Simulation summary

Within AM05, tetragonal SbSO [I4/mmm] (+2% axial strain along [110] at fixed cross-section) is found to have an electronic density of states near the Fermi level (within about 0.2 eV) of 0.121 states/eV per atom, an E_strained − E_unstrained of 4.342 meV atom⁻¹ and a uniaxial stress σ (positive in tension) of 3.709 GPa. W2Si [I4/mcm] was studied in LDA, where its electronic density of states near the Fermi level (within about 0.2 eV) equals 0.586 states/eV per atom. Within r²SCAN, B2 IrAl [Pm-3m] (+1.5% biaxial strain in the (110) plane) is found to have an electronic density of states near the Fermi level (within about 0.2 eV) of 0.277 states/eV per atom, an E_strained − E_unstrained of 8.081 meV atom⁻¹ and an average in-plane stress (σ_xx + σ_yy)/2 (tensile > 0) of 6.253 GPa. Hf4AlB2Te [P-6m2] (on the lattice of Hf4AlC2Te) was studied in LDA, where its electronic density of states near the Fermi level (within about 0.2 eV) equals 0.554 states/eV per atom. Within vdW-DF3-opt1, orthorhombic Zr₃SiSe [Cmcm] ((001) in-plane biaxial strain of +1.6%) is found to have an electronic density of states near the Fermi level (within about 0.2 eV) of 0.664 states/eV per atom, an E_strained − E_unstrained of 5.096 meV atom⁻¹ and an average in-plane stress (σ_xx + σ_yy)/2 (tensile > 0) of 2.294 GPa. Within MS-B86bl, trigonal SrLaAg₂Ga₂ [P3̄m1] (+2.4% axial strain along [112̄0] at fixed cross-section) is found to have an electronic density of states near the Fermi level (within about 0.2 eV) of 0.876 states/eV per atom, an E_strained − E_unstrained of 10.02 meV atom⁻¹ and a uniaxial stress σ (positive in tension) of 2.517 GPa. Y3Ru2Ni [P4/mmm] (+2% biaxial strain in the (110) plane, other dimensions held) was studied in r²SCAN, where its electronic density of states near the Fermi level (within about 0.2 eV) equals 0.446 states/eV per atom, its E_strained − E_unstrained equals 11.24 meV atom⁻¹ and its average in-plane stress (σ_xx + σ_yy)/2 (tensile > 0) equals 4.380 GPa. ScCu5S [P4/mmm] (on the lattice of ScPd5S) was studied in LDA, where its electronic density of states near the Fermi level (within about 0.2 eV) equals 0.519 states/eV per atom. orthorhombic HfMo₃C₄ [Cmmm] (cell parameters taken from HfTa₃C₄) was studied in r2SCAN-L, where its electronic density of states near the Fermi level (within about 0.2 eV) equals 0.611 states/eV per atom. rhombohedral Lu₂GaTe [R3̄m] was studied in MS2, where its electronic density of states near the Fermi level (within about 0.2 eV) equals 0.342 states/eV per atom and its average v_F equals 6.209 10⁵ m/s. tetragonal AgNbMoAl [P4mm] was studied in PBEsol, where its electronic density of states near the Fermi level (within about 0.2 eV) equals 0.810 states/eV per atom, its average v_F equals 3.172 10⁵ m/s, its polycrystalline shear modulus in the Voigt-Reuss-Hill approximation equals 54.15 GPa, its E_VRH equals 145.2 GPa, its C11 equals 202.8 GPa and its C12 equals 151.2 GPa. Within revTPSS, tetragonal Ir₂GaAl [P4/mmm] is found to have an electronic density of states near the Fermi level (within about 0.2 eV) of 0.364 states/eV per atom and an average v_F of 3.594 10⁵ m/s.